First-principles data

Compound  Space group  Case  Theory  Remark  Result
bare cubic TaN(100), distorted  -  surface Ta atom (bonded to 5 N, and to Cl of the adsorbate; 0.6 Å below the adsorbate-free surface's top heavy atom) beside intact adsorbed AlMe2Cl, coverage 0.65 per nm²  PBEsol ΔSCF on r²SCAN+rVV10 geometries  its lab check passed, but had no case like this; the thin slab distorts; the surface is metastable, as it has a lower form; the slab is probably too thin, so it may be 0.4 eV off; its calibration, in a metal, may not carry over  Ta 4f7/2 binding energy (referenced to the Fermi level, calibrated to one measured line) 23.75 eV
amorphous Ga-Zn oxide (Ga:Zn = 1:1)  -  Ga atom (bonded to 4 O; 3.44 Å from the defect) at an O vacancy with one H 2.2 Å away (charge -1; as H on metal; the missing O was bonded to 1 Ga and 3 Zn; the metals nearest to the vacant site are Zn at 1.5 Å, Zn at 1.9 Å, Zn at 2.1 Å, Ga at 2.3 Å and Ga at 3.4 Å)  r²SCAN  such values missed their lab check; a learned potential made the glass; the structure isn't a minimum in HSE06; metals trap two of the electrons  ⁷¹Ga quadrupolar coupling constant C_Q 16.9 MHz; quadrupolar asymmetry parameter η_Q 0.44
beta-Si3N4  P63/m  Si on N's site next to interstitial H, on the N site with 3 Si neighbours at a mean 1.74 Å, net spin 0 μB at charge +2 and 1 μB at charge +1, in a metastable form at charge +2  r²SCAN + one-dimensional multiphonon theory with HSE06 coupling  one charge is never the lowest (negative U); the pair isn't bound at some charges; such values missed their lab check badly, and real capture can be far faster  direct nonradiative multiphonon hole capture cross section at T = 300 K, initial charge state +1 4.4e-19 cm²
reaction Rh(EtCp)(cod)* → Rh(cyclo[CH2CH2CHCHCH2CHCHCH])(EtCp)* + H* on Rh(211) precovered with 1.1 (EtCp) per nm²  -  1.78 nm² cell, cod: 1,5-cyclooctadiene  RPBE//rev-vdW-DF2  -  E_TS relative to the gas-phase reactant 2.26 eV; transition-state energy relative to that on the clean surface, both referenced to the gas phase 1.44 eV
HfZrO4  Pc  Mg on Hf's site next to Ta on Hf's site, polar orthorhombic phase, Hf and Zr in alternate (001) planes, charge -2, spin 1/2, about C1 symmetry, nucleus: Mg with 6 O at 2.07 to 2.30 Å, part of the defect, 3.59 Å from the atom with the most spin  r²SCAN on HSE06 geometries  -  N↑ − N↓ in the atom's Voronoi cell 0.000 electrons
lone Pb ad-atom on Au(100)  -  -  transition-state theory on RPBE with r²SCAN+rVV10's prefactor  the same calculation in r2SCAN+rVV10 missed its lab check on barriers; the prefactor is assumed, and may be tenfold off  adatom-surface atom exchange rate per path at 25 °C 8.8e+07 s⁻¹; adatom-surface atom exchange rate per path at 100 °C 6.2e+08 s⁻¹; adatom-surface atom exchange rate per path at 250 °C 5.7e+09 s⁻¹; adatom-surface atom exchange rate per path at 400 °C 2e+10 s⁻¹
InAs (110) surface, otherwise clean  -  reaction SiH3* → SiH2* + H* (decomposition of an adsorbed fragment; the group's H moves to a surface In atom that is two bonds from its site, and its Si atom bonds to a surface As atom that is bonded to its site) at two bonded surface atoms (In-SiH3 and As-H), 1.57 nm² cell  transition-state theory on HSE06-D3(BJ)//r²SCAN+rVV10  r2SCAN+rVV10 missed its lab check on barriers  base-10 logarithm of the barrier-crossing rate constant in s⁻¹ at 400 °C 0.4; base-10 logarithm of the barrier-crossing rate constant in s⁻¹ at 550 °C 2.5; base-10 logarithm of the barrier-crossing rate constant in s⁻¹ at 700 °C 3.9
hexagonal La2O3  -  N atom occupying an O lattice site, charge -1, at a 4-fold site of O, C3v symmetry, local vibrational mode: the only one, 2-fold degenerate  RPBE at r²SCAN's lattice  its lab check passed, but had no case like this; may lie within the host's longitudinal optical band  harmonic wavenumber ν̃ 548 1/cm
m-ZrO2  -  pair made of an Y atom occupying a Zr lattice site and an Y atom occupying a Zr lattice site, charge -1, spin 1/2, about C1 symmetry, nucleus: Y with 7 O at 2.18 to 2.34 Å, part of the defect, 2.34 Å from the atom with the most spin  r²SCAN on HSE06 geometries  this charge is never the stable one; the isotropic part lacks core polarization  A_iso(⁸⁹Y) 4.32 MHz; ⁸⁹Y dipolar hyperfine coupling constant T (A∥ = A_iso + 2T) 0.15 MHz
orthorhombic Si2 Ti1  Cmcm, #63  Cd_{i} diffusion, axes a < c < b  optB86b-vdW on r²SCAN geometries  not checked against measurements  diffusion barrier along [100] 1.31 eV; in-plane migration barrier, (010) plane 1.45 eV; upper bound on the migration barrier for three-dimensional diffusion 1.80 eV; highest saddle-point energy along the Cd diffusion path relative to bulk Cd 6.85 eV; ΔE (true interstitial − most stable form, on a host atom's site) 0.91 eV; activation energy for migration as a true interstitial, with no stop on a host atom's site 1.50 eV
substrate-free ZrO2 film 6 cation layers thick, cut parallel to the (-111) plane of the monoclinic P21/c crystal  -  bare, doped with 1 Mg for Zr and 1 O vacancy per 44 Å² cell, dopants in the middle layers  one-shot HSE06 on r²SCAN+rVV10 orbitals and geometries  not checked against measurements; the k-mesh can miss a band edge  ionisation potential referenced to the higher of the two faces' vacuum levels 7.60 eV; ionization potential (IP) at the face with the lower vacuum level 7.46 eV; EA (higher-vacuum-level surface) 2.80 eV; electron affinity of the surface with the lower vacuum level 2.66 eV; calculated band gap E_g (counting any surface states) 4.80 eV
reaction Co(CO)4* → Co(CO)3* + CO* on the Al/Co termination of CoAl(110) precovered by CO at 4.4 per nm²  -  0.91 nm² cell  r²SCAN+rVV10//rev-vdW-DF2  the same calculation in rev-vdW-DF2 missed its lab check on clean surfaces' barriers; no saddle, as the path falls straight to the products; the slab's lower magnetic state isn't used  apparent barrier along the proposed path, referenced to the gas-phase reactant -3.62 eV
In atom occupying an Ta site in amorphous Ru37Ta37N26  -  mean over sites  r²SCAN  not checked against measurements; a learned potential made the glass; some hops differ from the host atom's; only 1 site gave a value; sites were chosen for an easy hop of the host's atom  binding energy of the solute–V_Ta pair at neighbouring sites (positive = bound) 0.28 eV; activation energy of the vacancy hop relative to that of Ta itself (difference in barriers minus vacancy binding) -1.14 eV
F⁻ attack cleaving the Si-O bond of Si(CH2CH2CF3)(CH3)2-OSiH3, a cluster model of a silylated oxide or low-k film, in water  -  3 further explicit waters, etchant at 1 mol/L, associative path  r²SCAN-D4/SMD//B3LYP-D4  this method missed its lab check  Gibbs free energy barrier at 25 °C (largest rise from the reactants or any preceding minimum) 87.4 kJ/mol; decadic logarithm of the Eyring–Polanyi rate per bond in s⁻¹ at 25 °C with etchant at 1 mol dm⁻³ -2.5
a Si dangling bond (backed by two Si and one O) near the interface of HfO2 on Si(001)  -  0.4 Å into the Si from interface 1, the upper (001) face of Si against HfO2, total charge 0, reaction: Si• + HCl → Si-Cl + H  r²SCAN  one path at one site in one model; the released atom ends up bonded, not free; the start was held apart, and is no minimum; a doubtful saddle; no saddle lies above both ends; more than one step, with one saddle converged; the path dips below its end; the products have a lower arrangement; r2SCAN's zero-point terms may not suit the hybrids; only H's modes are counted; not checked against measurements  forward-barrier shift from zero-point motion with hydrogen 0.000 eV; zero-point energy contribution to the forward reaction barrier for deuterium 0.000 eV; zero-point vibrational energy correction to the reverse activation barrier, ordinary hydrogen (¹H) 0.055 eV; ZPE(transition state) − ZPE(final state) for deuterium 0.039 eV; zero-point energy correction to the reaction energy, with hydrogen -0.055 eV; zero-point vibrational energy (ZPVE) correction to the energy of reaction, deuterium case -0.039 eV
near-interface Si vacancy at nitrided SiO2 on the polar faces of 4H-SiC  -  3.2 Å into the 4H-SiC from interface 1, the Si face, (0001), of 4H-SiC against nitrided SiO2  r²SCAN  one site in one model; the defect moves or rebonds away from this site; its rebonding leaves an atom further out short of a bond; a broken-symmetry spin state; the same calculation in HSE06 missed its lab check  thermodynamic charge-state transition energy (+1/0) measured from the valence band top of 4H-SiC 1.41 eV
reaction of Si(NHSiH3)2(OH)-NHSiH3 (cluster model of silicon nitride) with acetic acid in water that cleaves the Si-N bond  -  3 further explicit waters, etchant at 1 mol/L, associative path  PBE0-D3(BJ)/SMD//B3LYP-D4  this method missed its lab check; ωB97M-V's Si-N barriers are far below those from measured etch rates  Gibbs free energy barrier at 25 °C (largest rise from the reactants or any preceding minimum) 56.3 kJ/mol; decadic logarithm of the Eyring–Polanyi rate per bond in s⁻¹ at 25 °C with etchant at 1 mol dm⁻³ 2.9
excess Mg atom in non-crystalline La2O3  -  charge +2, mean over cells  DD-PBE0 on r²SCAN geometries  not checked against measurements; a learned potential made the glass; may be too low, as a lower state was found; a lower path may be missing  overall barrier to travel 10 Å from the most stable position 3.30 eV
aqueous Ge(OH)-OGeOH + HF + H3O⁺ reaction (Ge–O cleavage, GeO cluster model)  -  3 further explicit waters, etchant at 1 mol/L, its parts already together, associative path  LC-ωPBE-D3(BJ)/SMD//B3LYP-D4  this method missed its lab check; the change with temperature is unreliable  log10(k_Eyring/s⁻¹) per bond at 80 °C with 1 mol/L pre-associated etchant 8.5
amorphous Ga2O3  -  O atom (neighbours Ga at 1.81 Å (which has 4 O), Ga at 1.91 Å (6 O), Ga at 1.95 Å (5 O)), defect-free, quenched sample 5, 1 eV broadening, energy scale calibrated to ZnO's measured peak  r²SCAN with a full core hole  not checked against measurements; a learned potential made the glass  O K-edge absorption intensity at the top of peak 1 of 3 (as a cross section) 1.06 Mb; absolute height of the 2nd of 3 peaks in the oxygen K-edge absorption spectrum 0.90 Mb; O K-edge absorption cross section at the 3rd of 3 peaks 0.75 Mb
amorphous In-Zn oxide (In:Zn = 2:1)  -  O atom (bonded to 2 In and 2 Zn at 1.95 to 2.22 Å), defect-free, quenched sample 8  r²SCAN with semicore states  such values missed their lab check; a learned potential made the glass  NQCC C_Q for ¹⁷O 2.39 MHz
CdI2-type HfS2  -  B atom occupying a S lattice site  DD-RSH-CAM  -  ε(+3/+1) − E_v 1.26 eV; E_c − ε(+3/+1) 0.80 eV
bare Mo(110)  -  band of the in-plane vibration of H bonded to three Mo (mixed with the up-and-down vibration of H bonded to three Mo; the 3rd highest in wavenumber of 3 such; 2 modes per cell) at the reacting site before the step SiH2* → SiH* + H* (earlier: SiH4 dissociates at its bond to H, then the fragment gives H to the face), 1.1 nm² cell  PBEsol  such values missed their lab check in r2SCAN+rVV10  intensity-weighted ⟨ν̃_harm⟩ 796 1/cm
otherwise H-covered Si(110)  -  reaction AsH3(g) → AsH2* + H* (dissociative adsorption) at two top atoms that face each other across a trough (bare Si and bare Si), 1.25 nm² cell  r²SCAN+rVV10  -  ZPE contribution to the adsorption energy of the precursor state before reaction 0.02 eV; ΔZPE of reaction (separated reactants → product) 0.07 eV
rock salt Zn0.67Mg0.33O with S on 8.33% of the anion sites  -  stress-free, one quasi-random Zn32Mg16O44S4 cell  r²SCAN+rVV10  -  effective coordination number of Zn 5.5; mean bond length around Zn 2.144 Å; effective coordination number of Mg 5.9; mean bond length around Mg 2.120 Å; effective coordination number of O 5.7; mean bond length around O 2.124 Å
hydroxylated monoclinic HfO2(-111), with 2.3 terminal OH and 2.3 bridging OH per nm²  -  band of the symmetric C-H stretch of CH3 bonded to S (one mode per cell) at the reacting site after the step OH* + MeSO3H → O3SMe* + H2O, 1.3 nm² cell  PBEsol  not checked against measurements; the product may have lower forms  infrared intensity per cell for polarization perpendicular to the surface 0.1 km/mol
the reaction Ru(dmpd)2* → Ru(CH3C(CH)CHC(CH2)CH3)(dmpd)* + H* on Ru(0001) precovered with 10.1 H per nm²  -  1.59 nm² cell, dmpd: 2,4-dimethylpentadienyl  r²SCAN+rVV10//rev-vdW-DF2  the same calculation in rev-vdW-DF2 missed its lab check on clean surfaces' barriers; the search may have missed a lower arrangement of the layer  activation energy from the adsorbed reactant 0.36 eV; transition-state energy relative to that on the clean surface, both referenced to the gas phase 0.46 eV
cubic Al1 Ga3 P4  P-43m, #215  Li atom occupying an Al lattice site, an ordered alloy  DD-RSH-CAM  a charge may not be stable  ε(+4/0) − E_v 0.22 eV; E_c − ε(+4/0) 2.15 eV
gallium zinc oxide (amorphous, 2 Ga per 1 Zn)  -  O atom (bonded to 3 Ga; 3.74 Å from the defect) at interstitial H (charge -1; as a hydroxyl; nearest metals Zn at 2.3 Å, Ga at 2.4 Å, Zn at 2.9 Å, Ga at 2.9 Å and Ga at 3.1 Å)  HSE06 on r²SCAN geometries  such values missed their lab check; a learned potential made the glass; metals trap two of the electrons; includes a lasting rearrangement of the glass  NQCC C_Q for ¹⁷O 5.49 MHz
amorphous In-Ga oxide (In:Ga = 1:5)  -  O atom (of a hydroxyl; neighbours Ga at 1.91 Å (which has 6 O), Ga at 2.13 Å (4 O), Ga at 2.18 Å (5 O); H at 0.978 Å; 0.98 Å from the defect) at interstitial H (charge -1; as a hydroxyl; nearest metals Ga at 2.2 Å, Ga at 2.3 Å, Ga at 2.3 Å, Ga at 2.6 Å and Ga at 2.7 Å)  r²SCAN ΔSCF  a learned potential made the glass; metals trap two of the electrons, and in HSE06 such forms are almost never as stable as charge +1; includes a lasting rearrangement of the glass; without the cell's charged background, about 0.2 eV higher per unit of positive charge  O 1s core-level shift (CLS) from the mean O binding energy in the pristine film 0.34 eV
triclinic Ge4 S1 Se3  P-1, #2  Ca atom occupying a Ge lattice site, an ordered alloy, on the 2i site with 1 S + 2 Se neighbours at a mean 2.53 Å  DD-RSH-CAM  -  single stable charge state of the dopant 0.00 e
glassy Zn2SiO4  -  reaction Zn-O + NH3 → Zn-NH2 + H-O of one molecule with one Zn-O bond, at one 2.01 Å bond picked for a low transition state and for a low product, with the attacked Zn bonded to 4 O, and the leaving O to 1 Si and 2 Zn at angles of 94° and 143° to the bond  PBE0-D3(BJ) on r²SCAN+rVV10 geometries  a learned potential made the glass  calculated zone-center band gap of the bare supercell before adding the molecule 4.80 eV; calculated zone-centre energy gap of the cell before the neighbouring molecule reacts 4.92 eV; calculated zone-centre energy gap of the cell at the product geometry 4.84 eV